Calculated properties

With r2SCAN+rVV10 on rev-vdW-DF2 geometries, we obtain for an ordered monolayer of the carboxylic acid C12H22O2 (R-COOH → RCOO* + ½ H2, R = undec-10-enyl) on bare Cu(111) (5.21 molecules per nm², 2 per cell) (remark: not checked against measurements) a reaction energy per molecule relative to the uncoated surface and gas-phase molecules (negative = favorable) of -1.66 eV and a φ (uncoated substrate) of 4.95 eV. Calculations on an ordered monolayer of the phosphonic acid C18H39O3P (R-PO(OH)2 → RPO3* + H2, R = octadecyl) on W(110) (clean surface) (Γ = 3.54 molecules nm⁻², 1/cell) with r2SCAN+rVV10 on rev-vdW-DF2 geometries (remark: not checked against measurements) yield a reaction energy per molecule relative to the uncoated surface and gas-phase molecules (negative = favorable) of -4.99 eV and a φ (uncoated substrate) of 5.02 eV.